Simulation summary

* β-Si3N4, cadmium at the silicon position, charge 0, spin 1, about Cs symmetry, nucleus: N with 2 Si at 1.64 to 1.66 Å and 1 Cd at 2.03 Å, 3.41 Å from the atom with the most spin, mean of 2 alike: hybrid DFT (HSE06) p-projected spin magnetization within the atom's PAW sphere 0.036 electrons
* rutile GeO2, silver at the germanium position, charge 0, spin 1/2, about D2h symmetry, nucleus: O with 2 Ge at 1.86 to 1.90 Å and 1 Ag at 1.97 Å, 1.97 Å from the atom with the most spin, mean of 4 alike: hybrid DFT (HSE06) p-projected spin magnetization within the atom's PAW sphere 0.033 electrons
* monoclinic ZrO2, osmium at the zirconium position, charge +2, spin 1, about C1 symmetry, nucleus: O with 1 Os at 2.01 Å and 3 Zr at 2.21 to 2.35 Å, 2.01 Å from the atom with the most spin: hybrid DFT (HSE06) p-projected spin magnetization within the atom's PAW sphere 0.041 electrons
* AlN, defect pair of zirconium at the aluminum position and interstitial hydrogen, charge +1, spin 1/2, about Cs symmetry, nucleus: N with 4 Al at 1.89 to 1.90 Å, 2.29 Å from the atom with the most spin: hybrid DFT (HSE06) (remark: this charge is never the stable one) p-projected spin magnetization within the atom's PAW sphere 0.046 electrons
* ZnO, osmium at the zinc position, charge +1, spin 3/2, about Cs symmetry, nucleus: O with 3 Zn at 1.95 to 1.97 Å and 1 Os at 2.25 Å, 2.25 Å from the atom with the most spin: hybrid DFT (HSE06) (remark: the ground state is unsure) p-projected spin magnetization within the atom's PAW sphere 0.113 electrons
* alpha-Al2O3 [R-3c], C on O's site next to Ga on Al's site, charge -1, spin 1/2, about C1 symmetry, nucleus: O with 4 Al at 1.86 to 1.96 Å, 2.7 Å from the atom with the most spin, mean of 2 alike: hybrid DFT (HSE06) p-projected spin magnetization within the atom's PAW sphere 0.028 electrons
* bixbyite In2O3, defect pair of magnesium at the indium position and zirconium at the indium position, charge +1, spin 1/2, on the In site with 6 O at a mean 2.18 Å and the In site with 6 O at a mean 2.19 Å, about C1 symmetry, nucleus: O with 4 In at 2.13 to 2.32 Å, 2.66 Å from the atom with the most spin: hybrid DFT (HSE06) p-projected spin magnetization within the atom's PAW sphere 0.105 electrons
* zircon-type HfSiO4, defect pair of lanthanum at the hafnium position and phosphorus at the silicon position, charge +1, spin 1/2, about C2v symmetry, nucleus: O with 1 Si at 1.62 Å, 1 Hf at 2.15 Å and 1 La at 2.43 Å, with the most spin, mean of 2 alike: hybrid DFT (HSE06) p-projected spin magnetization within the atom's PAW sphere 0.149 electrons
* hexagonal La2O3 [No. 164], zinc at the lanthanum position, charge +2, spin 3/2, about C3v symmetry, nucleus: O with 1 Zn at 2.00 Å and 3 La at 2.43 to 2.61 Å, 3.13 Å from the atom with the most spin, mean of 3 alike: hybrid DFT (HSE06) (remark: a lower, rearranged state exists; the ground state is unsure) p-projected spin magnetization within the atom's PAW sphere 0.053 electrons
* alpha-quartz SiO2 [P3221], C on Si's site next to Zr on Si's site, charge -1, spin 1/2, about C1 symmetry, nucleus: O with 1 C at 1.37 Å and 1 Si at 1.62 Å, 1.37 Å from the atom with the most spin: hybrid DFT (HSE06) (remark: a lower, rearranged state exists) p-projected spin magnetization within the atom's PAW sphere 0.055 electrons
* GaN, defect pair of lithium at the gallium position and oxygen at the nitrogen position, charge +1, spin 1, about C1 symmetry, nucleus: N with 3 Ga at 1.90 to 1.92 Å and 1 Li at 1.94 Å, 3.35 Å from the atom with the most spin: hybrid DFT (HSE06) p-projected spin magnetization within the atom's PAW sphere 0.064 electrons
* β-Ga2O3, calcium at the gallium position, charge +1, spin 1, on the Ga site with 6 O at a mean 2.00 Å, about C1 symmetry, nucleus: O with 3 Ga at 1.91 to 2.06 Å, 4.92 Å from the atom with the most spin: hybrid DFT (HSE06) p-projected spin magnetization within the atom's PAW sphere 0.332 electrons
* bixbyite Y2O3, defect pair of germanium at the yttrium position and germanium at the yttrium position, charge -1, spin 1/2, on the Y site with 6 O at a mean 2.28 Å and the Y site with 6 O at a mean 2.28 Å, about C1 symmetry, nucleus: O with 3 Y at 2.15 to 2.24 Å, 2.86 Å from the atom with the most spin: hybrid DFT (HSE06) (remark: this charge is never the stable one) p-projected spin magnetization within the atom's PAW sphere 0.070 electrons
* HfZrO4 [No. 7], defect pair of fluorine at the oxygen position and tungsten at the hafnium position, polar orthorhombic phase, Hf and Zr in alternate (001) planes, charge 0, spin 3/2, on the O site with 2 Hf and 1 Zr at a mean 2.11 Å, about C1 symmetry, nucleus: O with 2 Zr at 2.12 to 2.25 Å, 1 W at 2.16 Å and 1 Hf at 2.23 Å, 2.16 Å from the atom with the most spin: hybrid DFT (HSE06) p-projected spin magnetization within the atom's PAW sphere 0.021 electrons
* HfO2 [No. 29], defect pair of nitrogen at the oxygen position and titanium at the hafnium position, charge 0, spin 1/2, on the O site with 3 Hf at a mean 2.10 Å, about C1 symmetry, nucleus: N with 1 Ti at 1.94 Å and 2 Hf at 2.26 Å, part of the defect and with the most spin: hybrid DFT (HSE06) (remark: this charge is never the stable one; the electron may be partly the host's own) p-projected spin magnetization within the atom's PAW sphere 0.535 electrons
* tetragonal SrTiO3, chromium at the titanium position, charge 0, spin 1, about C1 symmetry, nucleus: O with 1 Ti at 1.89 Å, 1 Cr at 2.01 Å and 2 Sr at 2.65 to 2.67 Å, 2.01 Å from the atom with the most spin: hybrid DFT (HSE06) (remark: some of the distortion may be the host's own) p-projected spin magnetization within the atom's PAW sphere -0.008 electrons
* h-BN [P63/mmc], Be on B's site next to Si on B's site, at the measured lattice, charge +1, spin 1/2, about C1 symmetry, nucleus: N with 3 B at 1.43 to 1.46 Å, 2.44 Å from the atom with the most spin: hybrid DFT (HSE06) p-projected spin magnetization within the atom's PAW sphere 0.036 electrons
* rutile TiO2 [P42/mnm], Pt on Ti's site, charge +2, spin 1, about C1 symmetry, nucleus: O with 3 Ti at 1.91 to 2.00 Å, 2.76 Å from the atom with the most spin: hybrid DFT (HSE06) p-projected spin magnetization within the atom's PAW sphere 0.020 electrons
* Si2N2O [Cmc21], Sc on Si's site, charge +1, spin 1, about C1 symmetry, nucleus: N with 2 Si at 1.73 Å and 1 Sc at 2.08 Å, 3.0 Å from the atom with the most spin: hybrid DFT (HSE06) p-projected spin magnetization within the atom's PAW sphere 0.479 electrons
* tetragonal rutile SnO2, vanadium at the tin position, charge 0, spin 1/2, about D2h symmetry, nucleus: O with 1 V at 1.97 Å and 2 Sn at 2.08 Å, 1.97 Å from the atom with the most spin, mean of 4 alike: hybrid DFT (HSE06) p-projected spin magnetization within the atom's PAW sphere -0.014 electrons